First-principles data

[HSE] AgGaSnSe4 (I-4): computed Eg^dir = 1.86 eV
[HSEsol] orthorhombic I2In (Pnna): computed Eg^dir = 2.30 eV, bandgap calculated with spin–orbit coupling (SOC) = 2.25 eV, calculated density = 4.86 g/cm^3, formation energy with respect to competing phases = -14 meV/atom [expt.: density = 4.71 g/cm³ (298 K)]
[HSE] cubic SiSr2: computed Eg^dir = 0.77 eV
[HSE] trigonal O9Sn4Sr (P321): computed Eg^dir = 3.59 eV, bandgap calculated with spin–orbit coupling (SOC) = 3.57 eV, calculated density = 5.39 g/cm^3, formation energy with respect to competing phases = 165 meV/atom
[HSE] orthorhombic Cu2MgSe4Si (Pmn21): computed Eg^dir = 2.11 eV, calculated density = 4.61 g/cm^3, formation energy with respect to competing phases = -16 meV/atom [expt.: density = 4.676 g/cm³ (orthorhombic, single crystal, calculated from X-ray cell)]
[r²SCAN] Ca2HgCdSe4 (I-42m): computed Eg^dir = 1.64 eV
[r2SCAN+rVV10] tetragonal AsBaCdF (P4/nmm): computed Eg^dir = 1.29 eV
[r2SCANh] monoclinic MoO4Rb2: computed Eg^dir = 5.96 eV, bandgap calculated with spin–orbit coupling (SOC) = 5.82 eV, calculated density = 3.89 g/cm^3, formation energy with respect to competing phases = -158 meV/atom [expt.: density = 3.877 g/cm³ (I, monoclinic, X-ray powder diffraction)]
[HSE] orthorhombic O12W3Y2 (Pbcn): computed Eg^dir = 6.27 eV, bandgap calculated with spin–orbit coupling (SOC) = 6.21 eV, calculated density = 4.24 g/cm^3, formation energy with respect to competing phases = -62 meV/atom [expt.: density = 4.4 g/cm³]
[r2SCAN+U] monoclinic Ag2MnNiO4 (P2/c): computed Eg^dir = 1.29 eV
[HSE06+D3] rhombohedral GeO3Pb (R-3): computed Eg^dir = 4.32 eV, calculated density = 7.43 g/cm^3, formation energy with respect to competing phases = -21 meV/atom [expt.: GeO3Pb (phase not stated): density = 6.54 g/cm³ (single crystal)]
[HSE06+D3] tetragonal AgAsIn2Te2 (I-4m2): computed Eg^dir = 0.65 eV, bandgap calculated with spin–orbit coupling (SOC) = 0.45 eV, calculated density = 6.05 g/cm^3, formation energy with respect to competing phases = 12 meV/atom
[HSE] monoclinic AgCa2O3 (C2/m): computed Eg^dir = 1.53 eV
[HSE] rhombohedral CrSe3Si (R-3): computed Eg^dir = 2.37 eV
[HSE] KNa2VO4 (I-42m): computed Eg^dir = 5.55 eV
[HSE06+D3] orthorhombic Sb2Te3 (Pnma): computed Eg^dir = 0.91 eV, calculated density = 6.81 g/cm^3, formation energy with respect to competing phases = 34 meV/atom [expt.: Sb2Te3 (rhombohedral, R-3m): density = 6.5 g/cm³]
[HSE] Ti3GeO8 (Amm2): computed Eg^dir = 3.24 eV, bandgap calculated with spin–orbit coupling (SOC) = 3.24 eV
[HSE] La3AgSnSe7 (P63): computed Eg^dir = 2.33 eV
[HSE] trigonal HfI6Mn (P-31c): computed Eg^dir = 2.86 eV
[HSE] orthorhombic SeSi (Pnma): computed Eg^dir = 0.85 eV
[HSE] thortveitite-type Ge2In2O7 (C2/m): computed Eg^dir = 3.82 eV, bandgap calculated with spin–orbit coupling (SOC) = 3.82 eV [expt.: band gap = 4.43 eV]
[HSE] orthorhombic Ag2KSbSe4 (Ama2): computed Eg^dir = 0.57 eV
[HSE] ScNbNi2Ge2 (R3m): computed Eg^dir = 1.52 eV
[HSE] rhombohedral Mg4Se5Zn (R3m): computed Eg^dir = 3.05 eV, bandgap calculated with spin–orbit coupling (SOC) = 2.92 eV
[HSE] rhombohedral Ca3I8Tl2 (R-3m): computed Eg^dir = 4.39 eV, bandgap calculated with spin–orbit coupling (SOC) = 3.75 eV
[HSE] orthorhombic InS3Sc (Cmc21): computed Eg^dir = 2.78 eV, bandgap calculated with spin–orbit coupling (SOC) = 2.67 eV
[HSEsol] Ba2S3 (I41md): computed Eg^dir = 2.53 eV, calculated density = 4.43 g/cm^3, formation energy with respect to competing phases = 44 meV/atom [expt.: density = 4.13 g/cm³ (single crystal, X-ray density, X-ray diffraction)]
[HSE] trigonal Li3LuP2 (P-3m1): computed Eg^dir = 2.01 eV
[HSE] monoclinic MgN6Na4Si2Sr2 (C2/m): computed Eg^dir = 3.12 eV
[HSE] GeSiSe3 (C2/m): computed Eg^dir = 1.59 eV
[HSE] orthorhombic As2Ba2Cd (Cmc21): computed Eg^dir = 1.02 eV, bandgap calculated with spin–orbit coupling (SOC) = 0.97 eV
[HSE] monoclinic FeSbSe (P21/c): computed Eg^dir = 1.46 eV